First-principles data

[PBE] Fe2VSn intermetallic (I4/mmm, no. 139): largest atomic magnetic moment = 1.46 μ_B, μ_0M = 0.00 T, spin polarization ratio at the Fermi energy (absolute value) = 0.0 %, energetic preference for ferromagnetism over the lowest-lying alternative ordering = -77 meV per magnetic atom